{"formula": "O-deficient site (V_O) with added H close to the a-ZrO2/a-Al2O3 interface", "case": "z = 0.9 Å into amorphous Al2O3, with z = 0 at interface 1", "xc": "HSE06", "remark": "one site in one model; this method missed its lab check", "isotropic Zr-91 hyperfine coupling of the atom with the most spin (charge state 0) [MHz]": 55.3}